Q: What does r2SCAN+rVV10 give for a surface O atom (bonded to Ga, and to Mo of the adsorbate; 1.7 Å below the adsorbate-free surface's top heavy atom) beside intact adsorbed MoF6 on (010) β-Ga2O3 hydroxylated to 5.8 bridging and 5.8 terminal OH/nm² (adsorbed at a surface density of 0.73 × 10¹⁴ per cm²) (remark: at best metastable, as a reacted form is lower; a bond of the surface opens)?
A: The O–Ga bond length is 1.94 Å and the length of the O-Mo bond to the adsorbed species is 1.81 Å.